We ran DD-PBE0 on F on O's site in amorphous In-Ga-Zn oxide (In:Ga:Zn = 1:1:2) (at an O site originally bonded to Ga at 1.92 Å, Zn at 1.94 Å, Zn at 2.03 Å, In at 2.20 Å) (remark: a learned potential made the glass; not checked against measurements; one site in one model) and found that its Fermi level, counted upwards from the conduction band minimum, at which the ion takes two electrons and parts into a neutral O vacancy and a distant ion (charge +1) is 0.08 eV.

We ran r2SCAN+rVV10 on the ligand transfer F* + SOCl2 → Cl* + SOFCl, which hands Cl to a top Sc atom (originally bonded to 5 F) on ScF₃(100) at its fivefold site (simulation cell with a 1.62 nm² cross-section parallel to the surface) (remark: not checked against measurements) and found that its adsorption energy of the reactant in the initial state, negative when bound is -1.17 eV, its ΔE (separated reactants → separated products) is -0.01 eV, its ΔE from separated reactants to adsorbed products, prior to desorption is -0.80 eV and its E_des of the gaseous product is 0.79 eV.